Calculated properties

binary-encounter-Bethe (BEB) theory on Hartree-Fock orbitals with an ωB97M-V threshold predicts that gaseous HCN (name: hydrogen cyanide) (remark: not checked against measurements) has an electron-impact ionization rate coefficient (Maxwellian electrons, kT = 2 eV) of 2.3e-17 m³/s, an electron-impact ionization rate coefficient (Maxwellian electrons, kT = 3 eV) of 3.1e-16 m³/s, an electron-impact ionization rate coefficient (Maxwellian electrons, kT = 5 eV) of 2.9e-15 m³/s and an electron-impact ionization rate coefficient (Maxwellian electrons, kT = 10 eV) of 1.9e-14 m³/s.

binary-encounter-Bethe (BEB) theory on Hartree-Fock orbitals with an ωB97M-V threshold predicts that gaseous SiI2 (name: diiodosilylene) (remark: not checked against measurements) has an electron-impact ionization rate coefficient (Maxwellian electrons, kT = 2 eV) of 8.4e-16 m³/s, an electron-impact ionization rate coefficient (Maxwellian electrons, kT = 3 eV) of 5.8e-15 m³/s, an electron-impact ionization rate coefficient (Maxwellian electrons, kT = 5 eV) of 3.1e-14 m³/s and an electron-impact ionization rate coefficient (Maxwellian electrons, kT = 10 eV) of 1.3e-13 m³/s.

binary-encounter-Bethe (BEB) theory on Hartree-Fock orbitals with an ωB97M-V threshold predicts that gaseous TeCl(OiPr) (name: chloro(isopropoxo)tellurium) (remark: not checked against measurements) has an electron-impact ionization rate coefficient (Maxwellian electrons, kT = 2 eV) of 6e-16 m³/s, an electron-impact ionization rate coefficient (Maxwellian electrons, kT = 3 eV) of 4e-15 m³/s, an electron-impact ionization rate coefficient (Maxwellian electrons, kT = 5 eV) of 2.4e-14 m³/s and an electron-impact ionization rate coefficient (Maxwellian electrons, kT = 10 eV) of 1.2e-13 m³/s.

binary-encounter-Bethe (BEB) theory on Hartree-Fock orbitals with an ωB97M-V threshold predicts that gaseous Ir(EtCp)(C2H4)2 (name: (ethylcyclopentadienyl)bis(ethylene)iridium) (remark: not checked against measurements; Hartree-Fock's electronic state may differ from DFT's) has an electron-impact ionization rate coefficient (Maxwellian electrons, kT = 2 eV) of 1.3e-15 m³/s, an electron-impact ionization rate coefficient (Maxwellian electrons, kT = 3 eV) of 8.5e-15 m³/s, an electron-impact ionization rate coefficient (Maxwellian electrons, kT = 5 eV) of 4.8e-14 m³/s and an electron-impact ionization rate coefficient (Maxwellian electrons, kT = 10 eV) of 2.3e-13 m³/s.

binary-encounter-Bethe (BEB) theory on Hartree-Fock orbitals with an ωB97M-V threshold gives gaseous AlH2F (name: fluorodihydridoaluminium) (remark: not checked against measurements) an electron-impact ionization rate coefficient (Maxwellian electrons, kT = 2 eV) of 6.5e-17 m³/s, an electron-impact ionization rate coefficient (Maxwellian electrons, kT = 3 eV) of 6.7e-16 m³/s, an electron-impact ionization rate coefficient (Maxwellian electrons, kT = 5 eV) of 5.1e-15 m³/s and an electron-impact ionization rate coefficient (Maxwellian electrons, kT = 10 eV) of 2.9e-14 m³/s.

binary-encounter-Bethe (BEB) theory on Hartree-Fock orbitals with an ωB97M-V threshold predicts that gaseous C2F3Cl (name: chlorotrifluoroethylene) (remark: not checked against measurements) has an electron-impact ionization rate coefficient (Maxwellian electrons, kT = 2 eV) of 1.1e-16 m³/s, an electron-impact ionization rate coefficient (Maxwellian electrons, kT = 3 eV) of 9.6e-16 m³/s, an electron-impact ionization rate coefficient (Maxwellian electrons, kT = 5 eV) of 6.9e-15 m³/s and an electron-impact ionization rate coefficient (Maxwellian electrons, kT = 10 eV) of 4.2e-14 m³/s.

binary-encounter-Bethe (BEB) theory on Hartree-Fock orbitals with an ωB97M-V threshold predicts that gaseous PtF (name: platinum monofluoride) (remark: not checked against measurements; its ionization threshold is unsure; Hartree-Fock's electronic state may differ from DFT's) has an electron-impact ionization rate coefficient (Maxwellian electrons, kT = 2 eV) of 1.6e-16 m³/s, an electron-impact ionization rate coefficient (Maxwellian electrons, kT = 3 eV) of 1.4e-15 m³/s, an electron-impact ionization rate coefficient (Maxwellian electrons, kT = 5 eV) of 9.5e-15 m³/s and an electron-impact ionization rate coefficient (Maxwellian electrons, kT = 10 eV) of 4.9e-14 m³/s.

binary-encounter-Bethe (BEB) theory on Hartree-Fock orbitals with an ωB97M-V threshold gives gaseous InMe(NH2)2 (name: diamido(methyl)indium) (remark: not checked against measurements) an electron-impact ionization rate coefficient (Maxwellian electrons, kT = 2 eV) of 4e-16 m³/s, an electron-impact ionization rate coefficient (Maxwellian electrons, kT = 3 eV) of 2.9e-15 m³/s, an electron-impact ionization rate coefficient (Maxwellian electrons, kT = 5 eV) of 1.7e-14 m³/s and an electron-impact ionization rate coefficient (Maxwellian electrons, kT = 10 eV) of 8.5e-14 m³/s.